GGA-PBE predicts that orthorhombic Co3Fe2Ni (space group Pmm2, no. 25) has a net moment of 1.76 μB/atom.
LDA gives rhombohedral ordered AlP0.75As0.25(11-20) (space group R3m, no. 160) (7.8 Å film) a computed band gap of 1.24 eV.
GGA-PBEsol gives a neutral Sb vacancy in Al2AsSb (space group P-4m2) (32-atom cell) a computed widest gap near the Fermi level of 0.354 eV and a computed gap between filled and empty levels of 0.000 eV.
GGA-PBEsol gives the (111) surface of fluorite-type Al2Cu (space group Fm-3m) (16.5 Å film) a work function of 4.39 eV.
rSCAN gives the (001) surface of BaSi (space group Cmcm) (10.2 Å film) a density of states within about 0.2 eV of the Fermi level of 0.643 states/eV per atom.
GGA-PBEsol gives a neutral Se vacancy (VSe) in cubic PdSbSe (space group P213, no. 198) (24-atom cell) a mean outward shift of the defect site's first shell of neighbours of -0.110 Å and a largest shift of a host atom of 0.508 Å.
GGA-PBEsol predicts that neutral Hf on the Zr site (HfZr) in trigonal HfZrCN (space group P3m1, no. 156) (36-atom cell) has a mean outward shift of the defect site's first shell of neighbours of -0.018 Å and a largest shift of a host atom of 0.024 Å.
GGA-PBEsol predicts that cubic perovskite cesium zinc trifluoride has a highest zone-centre vibration of the computed cell of 426.8 cm⁻¹.